Simulation summary

With GGA-PBEsol, we obtain for trigonal MoWC(10-10) in #164 (10.5 Å thick) a workfunction of 3.88 eV.
Calculations on a substitutional Sb impurity at the Sn site (Sb_Sn) (6-fold site) in a sheet of tin sesquioxide (site fraction 1/12) with GGA-PBEsol yield an ionization energy of 4.21 eV.
Calculations on β-thorium disilicide with GAM yield a formation energy of -0.83 eV/atom. As measured, ThSi2 (P6/mmm) has a formation enthalpy of -174.1 kJ/mol, or -0.6015 eV/atom (hexagonal, 298 K).
Calculations on a neutral Se vacancy (site 1 of 4) in a sheet of Sn3GeS4Se4 (36-atom cell, from the pure elements) with SCAN+rVV10 (remark: doubtful: it includes the strain energy of another functional's geometry) yield a defect formation energy of 1.10 eV.
Calculations on GeSi5 in P21/m with BEEF-vdW (remark: doubtful: it includes the strain energy of another functional's geometry) yield a formation energy of 0.02 eV/atom.
Calculations on monoclinic InSb2S4F in #12 with SevenNet-0+D3(BJ) (machine-learned potential) yield a formation energy of -0.78 eV/atom.
With LDA, we obtain for a neutral Al vacancy defect (v_Al) (site 1 of 2) in tetragonal Al2MgSe4 in #82 (relative to the pure elements, supercell of 35 atoms) (remark: doubtful: it includes the strain energy of another functional's geometry) a defect formation energy of 5.32 eV.
With GGA-PBEsol, we obtain for trigonal InZnMoF6 in #149 a cell length a of 5.498 Å and a lattice constant c of 5.798 Å.
With PET-OMAD-S (machine-learned potential), we obtain for tetragonal GaAuMg2Sr(100) in #107 (4.4 Å thick) a surface energy σ of 0.76 J m-2.
Calculations on monoclinic ordered Mg0.25Zn0.5Hg0.25S0.25Se0.75 in #6 with GGA-PBEsol yield a harmonic mean of the directional hole effective masses of 0.213 m_0, a Voigt–Reuss–Hill shear modulus of 20.22 GPa, a Young's modulus (Voigt–Reuss–Hill average) of 54.41 GPa, a frequency of the highest optical mode at Γ in the computed cell of 322.6 cm⁻¹, a ΔE_mix vs. Pm Mg3HgSSe3 and Pm Zn3HgSSe3 of 2.024 meV/atom and a Poisson's ratio ν_H in the Hill approximation of 0.345.
With optB88-vdW, we obtain for rhombohedral MoTaZr2C4(11-20) in #160 (8.0 Å thick) a workfunction of 3.87 eV.
With r²SCAN, we obtain for a substitutional B impurity at the C site (B_C) in hexagonal GaAgV4C2 in #187 (site fraction 1/8) a mean density of states in a window of roughly ±0.4 eV centred on E_F of 0.565 states/eV per atom.
With r2SCAN+SOC, we obtain for hexagonal AuYSi(11-20) in #187 (8.5 Å thick) a calculated bandgap of 0.00 eV.
Calculations on monoclinic Pb4MgSe5(100) in #12 (6.1 Å thick) with r2SCAN+SOC (remark: doubtful: it includes the strain energy of another functional's geometry) yield a surface energy σ of 0.34 J m-2.
Calculations on orthorhombic ordered Hf0.5Zr0.375Ti0.125(110) in #31 (10.6 Å thick) with r²SCAN yield a workfunction of 3.58 eV.
With B3PW91, we obtain for monoclinic AlYLa2O6 in #14 a calculated bandgap of 6.49 eV.